Formula	Symmetry	Case	Theory	Remark	Result
borosilicate glass with an atomic ratio B:Si = 4:15 (modeled as Si30B8O72)	-	reaction B-O + H2 → B-H + H-O of one molecule with one B-O bond, at one 1.37 Å bond picked as typical, with the attacked B bonded to 3 O, and the leaving O to 1 B and 1 Si at an angle of 118° to the bond	r²SCAN+rVV10	this method missed its lab check on reaction energies; the glass is a bond-switching model; the attacked bond doesn't fully break	E(product) − E(empty glass) − E(free molecule) 0.98 eV
PtAl2	Fm-3m, #225	interstitial F atom (F(i)), most stable site, F next to 2 Al, host Pt displaced off the lattice sites	DFT (r2SCAN)	rough, from a coarse k-mesh	relaxation volume ΔV_rel 11.5 Å3
reactant complex (RC) of the protolysis RhH2Cl(g) + H2(g) → RhH3(g) + HCl(g)	-	singlet	ωB97X-D3(BJ)	-	H-Cl internuclear distance for the bond formed in going from reactants to products 3.86 Å; MBO of the H–Cl bond that forms in the reaction 0.03
2H-stacked MoTe2 (P63/mmc) in which tantalum substitutes for 4.17% of the molybdenum atoms (impurity density 5.4×10²⁰ cm⁻³)	-	bulk layered crystal, periodic array of neutral dopants, at the undoped r2SCAN+rVV10 lattice, no spin-orbit coupling	LAK on r²SCAN+rVV10 geometries	not checked against measurements	host-core-aligned shift of the valence band maximum (VBM) with doping 0.045 eV; Bloch character retained by the valence band edge 96 %; Ta contribution to the valence band maximum 2.5 %; conduction-band shift ΔEc relative to the undoped crystal, aligned at the host cores 0.026 eV; spectral weight retained by the conduction band edge 97 %; atom-projected weight of Ta at the conduction band edge EC 0.7 %
reaction of NH2OH with GeH(OH)(SiH3)2 in water to give GeH(OH)(ONH2)(SiH3) and SiH4	-	undissociated molecules at 1 mol/L in pure water, no explicit solvent	LC-ωPBE-D3(BJ)/SMD//B3LYP-D4	checked against only a few measurements	reaction free energy at 25 °C -16.0 kJ/mol
Bi3SbTe6	R-3m, #166	interstitial Si atom (Si(i)), an ordered alloy	r²SCAN+rVV10 with HSE06 band edges	a lower state may be missing; such peaks were too low in GaN; this method missed its lab check on levels	emission peak energy for radiative hole capture in charge state +3 0.27 eV
monoclinic HfO2(001) on amorphous SiO2	-	O atom (bonded to 1 Al at 1.90 Å and 2 Hf at 2.15 to 2.19 Å; bonded to the added Al; 1.8 Å into the monoclinic HfO2 from the interface) at an O vacancy with 2 Al in place of 2 Hf beside it (charge -2; 1.3 Å into the monoclinic HfO2 from the interface) in a stack	HSE06 ΔSCF	atoms' shifts narrowly missed their lab check; one small model of the interface; includes a wider rearrangement of the stack	O 1s core-electron binding energy (CEBE) minus its mean inside the monoclinic HfO2 without the defect -0.94 eV
β-gallium(III) oxide	C2/m, No. 12	technetium-for-gallium substitution, charge +2, spin 1, on the Ga site with 6 O at a mean 2.00 Å, about C1 symmetry, nucleus: Tc with 6 O at 1.84 to 2.05 Å, part of the defect and with the most spin	PBEsol on HSE06 geometries	-	Voronoi atomic spin population ρ 1.447 electrons
interstitial oxygen near the interface between SiO2 and Si(110)	-	9.3 Å into the Si from interface 1, bonded to 2 Si at charge 0, Fermi level at the VBM of Si, against O2 molecules	DFT (r2SCAN)	one site in one model; not checked against measurements	defect formation energy E_f for q = 0 -2.75 eV
RhSi	Pnma	Cu on Si's site	PBEsol on r²SCAN geometries	not checked against measurements	solution energy of Cu relative to bulk Cu and bulk Si 2.56 eV
HfHNF(ads) → HfNF(ads) + H(ads) on HfN(100) with mixed Hf/N termination	-	-	optB88-vdW//rev-vdW-DF2	the same calculation in rev-vdW-DF2 missed its lab check	forward barrier Ea,fwd, referenced to the adsorbed reactant 0.97 eV
a-GaZnO (Ga:Zn = 2:1)	-	Ga atom (bonded to 4 O; 3.55 Å from the defect) at an O vacancy holding one H (charge +1; as H on metal; the missing O was bonded to 2 Ga and 1 Zn; nearest metals Ga at 1.7 Å, Zn at 2.0 Å, Ga at 2.5 Å, Zn at 2.9 Å and Ga at 3.1 Å)	HSE06 on r²SCAN geometries	such values missed their lab check; a learned potential made the glass; includes a lasting rearrangement of the glass	⁷¹Ga quadrupolar coupling constant C_Q 11.2 MHz
thermal ALD of cobalt films on Co(0001) from Co(CH2CHCH2)(CO)3, with H2O as the second reactant	-	doses: 10 Pa for 2 s then 100 Pa for 10 s, with 5 s purges	a mean-field microkinetic model on rev-vdW-DF2 (worse than guessing on published processes)	this model missed its lab check; may miss an oxide, with no Hubbard U; the model has no sink for the precursor's carbon, so any that stays limits growth; saturation is unsure, as dense layers rebuild the surface; rests on which adsorbates are assumed to crowd each other; the precursor may go on decomposing, so the real window may end far lower; the film may be impure	ALD window lower temperature limit, 50–400 °C scan 250 °C
(Li, Hf) co-doped layered hexagonal GaN with 8.33% Li and 16.7% Hf on the cation sites, layers held flat	-	stress-free, one quasi-random Ga36Hf8Li4N48 cell	DFT (PBEsol)	not checked against measurements	relative energy with respect to the wurtzite phase 245.1 meV per formula unit
InAl3As4	P-43m	Sc on In's site, an ordered alloy	r²SCAN with HSE06 band edges	-	only thermodynamically stable charge state 0.00 e
wurtzite AlN	P63mc	S on N's site next to a vacancy of Al, charge -1, spin 1/2, about C1 symmetry, nucleus: Al with 3 N at 1.86 to 1.88 Å and 1 S at 2.23 Å, 5.16 Å from the atom with the most spin	hybrid DFT (HSE06)	rough, as it's sensitive to the k-mesh; the isotropic part lacks core polarization	principal ²⁷Al hyperfine coupling of smallest magnitude 1.59 MHz; principal ²⁷Al hyperfine coupling of second-largest magnitude 1.62 MHz; ²⁷Al principal hyperfine constant Aii (largest in magnitude) 6.21 MHz
a-InGaZnO (In:Ga:Zn = 2:3:1)	-	O atom (bonded to 1 In and 2 Ga at 1.85 to 2.14 Å), defect-free, quenched sample 5	LAK on r²SCAN geometries	such values missed their lab check; a learned potential made the glass	C_Q (e²qQ/h) of ¹⁷O 4.10 MHz
Al3Zr	I4/mmm, #139	randomly located fluorine interstitial defects (F_i), D023 structure, 5.8 per 100 lattice sites	DFT (PBEsol)	-	typical spacing from one fluorine atom to the closest other fluorine atom 2.67 Å; typical nearest-neighbor distance from F to Zr 2.26 Å; typical nearest-neighbor distance from F to Al 1.86 Å; typical spacing from one zirconium atom to the closest other zirconium atom 4.00 Å; typical nearest-neighbor distance from Zr to Al 2.83 Å; typical spacing from one aluminum atom to the closest other aluminum atom 2.81 Å
wurtzite AlN with Ti on 8.33% of the cation sites and C on 8.33% of the anion sites	-	stress-free, one quasi-random Al44Ti4C4N44 cell	HSE06 on r²SCAN+rVV10 geometries	this method missed its lab check	theoretical bandgap (counting any defect levels) 3.94 eV
Mg3CdTe4	P-43m, #215	Co-on-Cd substitution (Co(Cd)), an ordered alloy	r²SCAN+rVV10	-	d_min(Co–Te), q = +1 2.58 Å; Co dopant offset from the lattice site at q = +1 0.01 Å; d_min(Co–Te), q = 0 2.63 Å; Co dopant offset from the lattice site at q = 0 0.01 Å; d_min(Co–Te), q = -1 2.61 Å; Co dopant offset from the lattice site at q = -1 0.11 Å
amorphous SiO2 with 4.1 OH per nm²	-	etch step (*O)SiF3 + Cl2(g) → *OCl + SiClF3(g) (Cl2 breaking the last Si-O back bond; once the site has reacted with 1 HF), at the Si that starts bonded to F at 1.56, F at 1.57, F at 1.58 and O at 1.59 Å, whose 1.59 Å bond breaks, 1.45 nm² cell	rev-vdW-DF2//r²SCAN+rVV10	not checked against measurements; one patch of a glass that a learned potential made; one site of one small amorphous model; the surface is metastable, as it has a lower form	adsorption energy E_ads before reaction (negative = exothermic) -0.38 eV; energy of reaction for infinitely separated reactants and products 1.36 eV; energy of reaction from infinitely separated reactants to surface-bound products prior to desorption 1.03 eV; desorption energy of the gas-phase product 0.33 eV
a-InGaZnO (In:Ga:Zn = 1:4:1)	-	O atom (bonded to 3 Ga at 1.87 to 1.92 Å), defect-free, quenched sample 7	r²SCAN with semicore states	such values missed their lab check; a learned potential made the glass	C_Q (e²qQ/h) of ¹⁷O 5.75 MHz
perovskite CaTiO3 with 4 K at Ca sites and 4 Nb at Ti sites among 8 formula units	-	one quasi-random cell, stress-free, space group P1	r²SCAN+rVV10	not checked against measurements	effective coordination number of K 10.7; maximum displacement of potassium atoms from their ideal sites 0.12 Å; average distance from Ti to its bonded neighbors 1.944 Å; shortest bond distance involving titanium 1.795 Å; effective coordination number of Ti 5.4; maximum displacement of titanium atoms from their ideal sites 0.21 Å
intermediate of the gas-phase ligand exchange Ir(hfac)(CO)2 + BH3 → IrH(CO)2 + BH2OC(CF3)(CHC(CF3)(O))	-	singlet, with both the old and the new bonds; hfac: hexafluoroacetylacetonate	ωB97X-D3(BJ)	-	molar entropy at 298 K and 1 bar referenced to the isolated reactants -136.4 J/(mol K); r_Ir–B (extra reactant–reactant bond) 2.31 Å; Mayer bond index of the additional Ir–B bond joining the two reactants 0.18; r_Ir–H (extra reactant–reactant bond) 1.92 Å; Mayer bond index of the additional Ir–H bond joining the two reactants 0.25; sum of Hirshfeld charges on the atoms of the first reactant 0.14 e